Computed values

At the PBE level, tetragonal FeIr<sub>2</sub>Ni<sub>4</sub>Ge in P4/mmm, no. 123 (-1% isotropic strain within the (100) plane) shows a mean atomic volume of 12.3 Å³ per atom.

At the PBE level, orthorhombic WMoGeSi<sub>3</sub> in Amm2, no. 38 (+3% strain along the [100] axis, no transverse cell relaxation) shows a strain energy per atom of 15.28 meV atom⁻¹ and an applied uniaxial stress (σ > 0 for tension) of 11.32 GPa.

According to SevenNet-0 (machine-learned potential), tetragonal HfZrC<sub>2</sub>O<sub>8</sub> in I-4m2, no. 119 has a mean atomic volume of 9.7 Å³ per atom.

At the PBEsol level, orthorhombic NbMoO<sub>5</sub> in Amm2, no. 38 (remark: doubtful) shows a maximum spin magnetic moment on a single atom of 0.491 Bohr magnetons.